Calculated properties

When the polar o-phase of HfO2 (Pca2₁) (polar-phase (111) in-plane lattice, ε_∥ = -2%, this phase in its lowest-energy epitaxial orientation) is calculated with PBEsol (remark: not checked against measurements), the energy above the polar Pca2_1 film is 0.0 meV per formula unit.